DFT results

With PBE0-D3(BJ)//ωB97X-D3(BJ), we obtain for the gas-phase dissociative ionization e⁻ + AlMe(SiMe3) → Al(SiMe3) + CH3⁺ + 2 e⁻ (remark: not checked against measurements) a thermochemical threshold energy at 0 K of 12.31 eV.
With PBE0-D3(BJ)//ωB97X-D3(BJ), we obtain for the gas-phase dissociative electron attachment e⁻ + Ru(NH3) → Ru⁻ + NH3 (remark: not checked against measurements; a ground state's spin is unsure; an atom's spin-orbit lowering may be too small) a thermochemical threshold energy at 0 K of -0.37 eV.
Calculations on the gas-phase dissociative ionization e⁻ + BHBr → BBr + H⁺ + 2 e⁻ with B2GP-PLYP-D3(BJ)//ωB97X-D3(BJ) (remark: not checked against measurements) yield a thermochemical threshold energy at 0 K of 16.42 eV.
With CCSD(T)//ωB97X-D3(BJ), we obtain for the gas-phase ion-pair formation e⁻ + AlH2Me → AlHMe⁺ + H⁻ + e⁻ (remark: not checked against measurements) a thermochemical threshold energy at 0 K of 9.49 eV.
With CCSD(T)//ωB97X-D3(BJ), we obtain for the dissociative (e,2e) reaction of gas-phase CrOBr$_{3}$ leading to neutral CrOBr$_{2}$ and the Br⁺ ion (remark: not checked against measurements; some of this molecule's thresholds have a large triples correction; spin-contaminated) a thermochemical threshold energy at 0 K of 13.50 eV.
Calculations on the gas-phase dissociative electron attachment e⁻ + GeMeBr → GeBr + CH3⁻ with CCSD(T)//ωB97X-D3(BJ) (remark: not checked against measurements) yield a thermochemical threshold energy at 0 K of 2.62 eV.
With CCSD(T)//ωB97X-D3(BJ), we obtain for the gas-phase DEA reaction e⁻ + GeBr → Ge + Br⁻ (remark: not checked against measurements; an atom's spin-orbit lowering may be too small) a thermochemical threshold energy at 0 K of 0.15 eV.
Calculations on electron-impact ion-pair formation from gas-phase BHI giving BH⁺ and I⁻ with B2GP-PLYP-D3(BJ)//ωB97X-D3(BJ) (remark: not checked against measurements) yield a thermochemical threshold energy at 0 K of 9.50 eV.
Calculations on the appearance of Zn⁺ from gas-phase ZnI under electron impact (co-products: I + 2 e⁻) with PBE0-D3(BJ)//ωB97X-D3(BJ) (remark: not checked against measurements) yield a thermochemical threshold energy at 0 K of 10.51 eV.
With PBE0-D3(BJ)//ωB97X-D3(BJ), we obtain for the gas-phase dissociative ionization e⁻ + SH(OiPr) → SH + OiPr⁺ (rearranged) + 2 e⁻ (remark: not checked against measurements) a thermochemical threshold energy at 0 K of 8.14 eV.
With r²SCAN-D4//ωB97X-D3(BJ), we obtain for the electron-induced dipolar dissociation of gaseous Rh(OAc)$_{2}$ into Rh(OAc)⁺ and OAc⁻ (remark: not checked against measurements) a thermochemical threshold energy at 0 K of 8.85 eV.
Calculations on dissociative electron capture by gaseous GeOBr$_{2}$ to give GeOBr + Br⁻ with B2GP-PLYP-D3(BJ)//ωB97X-D3(BJ) (remark: not checked against measurements) yield a thermochemical threshold energy at 0 K of -0.30 eV.